Calculated properties

## magnesium selenate in I-4, +1.5% equibiaxial strain in (001)
r2SCAN results
remark: without LO-TO splitting
highest phonon wavenumber at q = 0 (without LO–TO splitting): 916 cm-1

## quaternary Heusler MnCoNiSn in F-43m, +1% biaxial strain in the (001) plane, other dimensions held
PBEsol results
remark: without LO-TO splitting
highest phonon wavenumber at q = 0 (without LO–TO splitting): 227 cm-1

## Sc2ZnSi2 in P4/mbm
MACE-MPA-0 (machine-learned potential) results
remark: without LO-TO splitting
highest phonon wavenumber at q = 0 (without LO–TO splitting): 384 cm-1

## Ge3Se in Cmcm
PBEsol results
remark: without LO-TO splitting
highest phonon wavenumber at q = 0 (without LO–TO splitting): 153 cm-1

## potassium dichloroargentate in P-4m2
PET-MAD-S 1.6 (machine-learned potential) results
remark: doubtful; without LO-TO splitting
highest phonon wavenumber at q = 0 (without LO–TO splitting): 216 cm-1

## KSc2FeO6 in R-3, on the lattice of KLa2FeO6
PBEsol results
remark: without LO-TO splitting
highest phonon wavenumber at q = 0 (without LO–TO splitting): 636 cm-1

## ZnCu2GeTeSe3 in Cm
r2SCAN results
remark: without LO-TO splitting
highest phonon wavenumber at q = 0 (without LO–TO splitting): 254 cm-1

## Fr6Se2IBr in P-6m2, -1% biaxial strain in the (0001) plane
r2SCAN results
remark: without LO-TO splitting
highest phonon wavenumber at q = 0 (without LO–TO splitting): 142 cm-1